Computed values

According to DFT-PBE, Pb<sub>3</sub>MgSe<sub>4</sub> (lead magnesium selenide) [R-3m] has a Debye temperature Θ<sub>D</sub> from the average sound velocity of 206.4 K. At the DFT-HSE06 level, SrPbTi<sub>2</sub>O<sub>6</sub> (strontium lead titanium oxide) [P4/mmm] (-1.2% biaxial strain parallel to (001)) shows a computed minimum vertical band gap of 3.301 eV. At the rigid-ion Morse (force field) level, MgCoO<sub>2</sub> (magnesium cobalt oxide) [Pmmm] (+1% biaxial strain parallel to (100)) shows an average volume per atom of 9.7 Å^3/atom. According to DFT-PBE, Ti<sub>2</sub>N<sub>2</sub>O [Cmc2<sub>1</sub>] (remark: doubtful) has a direction-averaged hole mass m<sub>h</sub> (harmonic mean) of 1.827 m0. At the DFT-PBEsol level, PbSnO<sub>2</sub>S [P4/mmm] shows an average volume per atom of 16.9 Å^3/atom. According to DFT-PBEsol, GeSi<sub>3</sub>O<sub>8</sub> [P-4] (uniaxially strained by +1% along [100]) has an average volume per atom of 15.5 Å^3/atom. At the PET-OMAD-S (machine-learned potential) level, Na<sub>2</sub>TiWO<sub>6</sub> (sodium titanium tungsten oxide) [R3] shows a K<sub>0</sub> of 117 GPa. At the DFT-PBEsol level, PbTaSbO<sub>6</sub> [F-43m] shows an average volume per atom of 13.7 Å^3/atom. At the Stillinger-Weber (force field) level, Cd3Hg3S4Se2 [Cm] (+1.6% uniaxial strain along [100], other dimensions held) shows a total energy per atom referenced to zero strain of 2.067 meV/atom and an applied uniaxial stress (σ > 0 for tension) of 1.584 GPa. According to MACE-MPA-0 (machine-learned potential), MgCd<sub>2</sub>Zn<sub>2</sub>O<sub>5</sub> (magnesium cadmium zinc oxide) [R3m] has a softest optical mode frequency at q = 0 (negative if unstable) of 36.55 cm⁻¹. At the revTPSS level, AlB<sub>2</sub>N<sub>3</sub> [Cmc2<sub>1</sub>] (external pressure of 16 GPa) shows a computed energy band gap of 4.20 eV. According to PET-OMat-S (machine-learned potential), an atomically thin sheet of InSe (indium selenide) (under an in-plane biaxial strain of +1.5%) has a total energy per atom referenced to zero strain of 3.127 meV/atom and a mean in-plane 2D stress (positive = tensile) of 0.895 N/m.